Simulation summary

Ar impurity at the Σ9 (114)[11̄0] symmetric tilt grain boundary in body-centered cubic Mo, Mo-site substitution at the loosest site, GB area per solute 0.84 nm² by r2SCAN (remark: this method missed its lab check) => segregation energy ΔE_seg from a bulk Mo substitutional site (negative if bound) -2.71 eV